Computed values

| compound | symmetry | case | theory | remark | result |
|---|---|---|---|---|---|
| Fe substituting for Pd in freestanding pentagonal-structured monolayer PdSe₂ | - | - | HSE06 | a hybrid suits the metal reservoir poorly; not checked against measurements | formation energy when neutral (from bcc Fe and fcc Pd) 0.78 eV |
| Zn_2/β-Si₃N₄(10-10) with surface NH₂ and NH densities of 4.5 and 4.5 nm⁻², respectively | - | lowest flat-lying form | r²SCAN+rVV10 | - | shortest Zn-Zn bond length in the cluster 2.82 Å; d_min to surface H 2.66 Å; cluster net charge from Bader analysis 0.04 e; net Hirshfeld spin moment of the cluster 0.0 μB; adhesion energy from a single-point free-cluster reference at the supported geometry (positive if bound) 0.55 eV |
| monoclinic ZrO₂ | - | Y_Zr–F_O complex, charge +1, spin 1/2, on the O site with 3 Zr at a mean 2.09 Å, about C1 symmetry, nucleus: O with 3 Zr at 2.07 to 2.18 Å, 2.59 Å from the atom with the most spin | HSE06 | - | spin-up minus spin-down p occupation in the atom's PAW sphere 0.102 electrons |
| wurtzite GaN | P6₃mc | point defect Co_Ga, charge +1, spin 5/2, about C3v symmetry, nucleus: N with 1 Co at 1.90 Å and 3 Ga at 1.99 Å, 1.9 Å from the atom with the most spin | r²SCAN on HSE06 geometries | in a test radical the isotropic part was over 25% off the all-electron value | ¹⁴N Fermi contact hyperfine constant 9.27 MHz; nitrogen-14 anisotropic hyperfine parameter (A∥ − a)/2 1.43 MHz |
| amorphous In-Ga oxide (In:Ga = 1:2) | - | O vacancy with one H 3.7 Å away (charge 0; as H on metal; the missing O was bonded to 3 Ga; the metals nearest to the vacant site are Ga at 1.7 Å, In at 2.2 Å, In at 2.3 Å, In at 3.0 Å and Ga at 3.4 Å) | LAK on r²SCAN geometries | not checked against measurements; a learned potential made the glass; this form is never the stable one in HSE06 | standard deviation of the full EPR spectrum due to In, Ga and H hyperfine splittings 88.9 mT; rms width of the whole ESR spectrum from In, Ga and H hyperfine coupling with the dominant nucleus omitted 34.1 mT; fractional spin participation ratio in a supercell of approximately 180 atoms 0.041 |
| am-Al₂O₃ with a surface OH concentration of 7.2 per nm² | - | C atom (bonded to 3 H and C; one of 8 alike) of intact adsorbed Ti(OiPr)4, coverage 0.45 per nm² | r²SCAN on r²SCAN+rVV10 geometries | one small patch, and a learned potential made the glass; the surface is metastable, as it has a lower form; a bond of the surface opens | ground-state QTAIM charge of C 0.07 e; atoms-in-molecules (AIM) charge on C with the core vacancy present and its charge counted -1.10 e; Bader electrons gained by the adsorbate upon core-hole creation (overestimates the charge transfer) 0.08; highest minus lowest initial-state C 1s core-level shift (CLS) among like atoms 0.61 eV |
| Ge(100)-(2×1) with one OH and one H coadsorbed on each dimer in a non-alternating arrangement along the row | - | Cl atom (in Cl3Hf; bonded to Hf; one of 3 alike) of reacted HfCl4 (split into Cl3HHfO (with OH from the slab, on O) and Cl (on Ge)), coverage 0.78 per nm² | PBEsol ΔSCF on r²SCAN+rVV10 geometries | not checked against measurements; other products may be lower | Cl 2p3/2 binding energy minus that of Cl bonded to Hf in gaseous HfCl₄ -2.46 eV |
| fluorine-terminated bixbyite-type In₂O₃(111) with a F surface density of 3.4 nm⁻² | - | reaction In* + 3 F* + 2 CH3COOH(g) → In vacancy + InF(CH3COO)2(g) + 2 HF(g) at a top In atom (originally bonded to 3 O and 3 F), 1.78 nm² cell | ωB97M-V//r²SCAN+rVV10 | r2SCAN+rVV10 missed its lab check on which materials etch | ΔE_rxn per atom removed (overall reaction) 5.52 eV |